Q: What does RPBE//rev-vdW-DF2 give for the elementary step *Al(CH3)3 + *RuCl4 → *Al(CH3)3Cl + *RuCl3 on the Ru(0001) surface (remark: only an estimate, as no saddle converged)?
A: The activation barrier from the separately adsorbed reactants is 0.25 eV.

Task: estimate the r²SCAN result for an O atom (bonded to 1 In, 1 Ga and 2 Zn; 3.87 Å from the defect) at interstitial H (charge -1; as H on metal; nearest metals Ga at 1.7 Å, Ga at 2.0 Å, Zn at 2.9 Å, Ga at 2.9 Å and Ga at 3.4 Å) in amorphous InGaZnO4 of low density (5.53 g/cm³) (remark: such values missed their lab check; a learned potential made the glass; usually not the lowest form at this charge; includes a lasting rearrangement of the glass).
Answer: quadrupole coupling C_Q of ¹⁷O -1.64 MHz and field-gradient asymmetry η 0.85

Task: estimate the scalar-relativistic LDA result for the isolated neutral Rh–Pt diatomic system (lowest electronic state found, relative to the separate atoms) (remark: not checked against measurements).
Answer: interaction energy (0.4 Å apart) 7872.7 eV, interaction energy (0.45 Å apart) 5458.4 eV, interaction energy (0.5 Å apart) 3881.1 eV, interaction energy (0.6 Å apart) 2114.3 eV, interaction energy (0.7 Å apart) 1212.4 eV and interaction energy (0.8 Å apart) 703.8 eV

Q: What does r²SCAN give for Cl_i defect in amorphous In-Ga oxide, cation ratio In:Ga = 3:1 (at a site where it rests at charge -1 as a chloride ion, with Cl bonded to In at 2.56 Å, In at 2.63 Å, Fermi level at the conduction band minimum, against ½Cl2) (remark: a learned potential made the glass; not checked against measurements; one site in one model)?
A: The formation energy (charge -1) is -0.11 eV.